Simulation summary

Crystal	Symmetry	Case	Theory	Remark	Energy of solution ΔE_sol (ZPE not included) [eV]	Solution energy including r2SCAN zero-point energy [eV]
TiSi2	Fddd	I at a vacancy trap on the Si sublattice, I with 5 Ti and 9 Si neighbors, incl. vacancy formation, μ_I from HI with H2 released, μ_Si from pure Si	RPBE on rescaled r2SCAN geometries	not checked against measurements	2.94	2.97